Computed values

At the rVV10 level, C4H10N2O4 (space group No. 56) (remark: doubtful) shows a harmonic mean of the directional hole effective masses of 5.630 m_e.
According to DFT (PBEsol), AlAuSc (space group No. 190) (biaxial ε_∥ = -1.6%, (10-10) plane) (remark: doubtful: the k-mesh, or the interpolation on it, may be too coarse) has a strain energy E_s of 5.651 meV per atom.
At the r2SCAN meta-GGA level, Sn8AuNi7 (space group No. 164) shows a compression modulus of 121 GPa.
At the SevenNet-0 (machine-learned potential) level, CuMgSSe (space group No. 160) shows a formation energy per atom of -0.63 eV per atom.
At the DFT-LDA level, CrRbSe2 (space group No. 166) (all spins aligned parallel) shows a volume per atom of 23.2 A^3/atom.
According to EAM (force field), NiPt9Ta2 (space group No. 123) has a lowest q = 0 optical phonon frequency ν_opt (minus sign if imaginary) of 46.09 cm^-1.
According to r2SCAN meta-GGA, Ga2Al2N3P (space group R3m) has a calculated energy gap of 0.00 eV.
At the r2SCAN meta-GGA level, AlAg2 (space group No. 65) (uniaxial strain ε = +0.5% along [010]) shows a distance from aluminum to the furthest atom in its first coordination sphere of 2.982 Å and a mean strain normal to the load axis of -0.186 %.
According to HSE06 hybrid DFT, Cu3La3Sb4 (space group No. 220) (biaxial ε_∥ = -0.75%, (110) plane) has a calculated direct gap E_g,dir of 0.559 eV and a median of the energy distribution of optical transitions of 2.632 eV.
According to rev-vdW-DF2, ScGe2GaTe5 (space group No. 156) has a formation energy per atom of -0.42 eV per atom.
According to DFT (PBEsol), Ca2Pt2In (space group C2/c) has a DOS near E_F (about ±0.2 eV) of 0.344 states/eV per atom.
At the r2SCAN meta-GGA level, La2O3 (lanthanum oxide) (space group No. 62) (biaxial ε_∥ = -0.5%, (100) plane) shows a lattice parameter a of 6.325 Å, a lattice parameter b of 3.578 Å, a lattice parameter c of 13.88 Å, a ρ of 6.893 g/cm³, a mean nearest-neighbor separation of 2.417 Å and a minimum first-shell distance around O of 2.361 Å. Experimentally, unstrained La2O3 (hexagonal, P-3m1) has a density of 6.51 g/cm³ (X-ray).